Calculated properties

When a substitutional I impurity at the Br site (I_Br) in Cs2ClBr (R-3m) (1 out of 7) is calculated with MACE-MPA-0 (machine-learned potential), the ΔE_sub is 0.54 eV.
When neutral antisite Si on the Ge sublattice (Si_Ge) in GeSi2N4 (P2_1/m) (periodic cell with 28 atoms) is calculated with HSE06, the computed widest band gap in the vicinity of the Fermi level is 5.330 eV and the computed HOMO-LUMO gap is 5.330 eV.
When a substitutional Pb impurity at the Bi site (Pb_Bi) in Rh2Bi (Fm-3m) (1 out of 8) is calculated with LDA (VWN), the N(E) within ~0.4 eV of E_F is 0.591 states/eV per atom.
When a (001) slab of Li2MnCoAs2 (P-4m2) (6.2 Å thin film) is calculated with LDA (remark: doubtful: it includes the strain energy of another functional's geometry), the γ_surf is 0.45 J/m².